Computed values

At the HSE06-D3(BJ)//r2SCAN+rVV10 level, the reaction MoO2Cl2 → MoO2Cl* + Cl* at a full inhibitor layer of (dimethylamino)trimethylsilane (bound by SiMe3(NMe2) + H* → SiC3H9* + C2H7N; 2.5 per nm²), less one molecule per cell, on amorphous HfO2 with 6.7 OH per nm² (1.19 nm² cell) (remark: not checked against measurements; one patch of a glass that a learned potential made) shows an E(adsorbed products) − E(separated reactants) of -1.96 eV.

According to RPBE on r2SCAN geometries, As substituting for Cu at the unstable stacking fault for 1/6[11-2] slip on (111) in copper [Fm-3m, No. 225] (remark: not checked against measurements) has an E_seg at the site nearest the fault plane, negative for binding of -0.111 eV.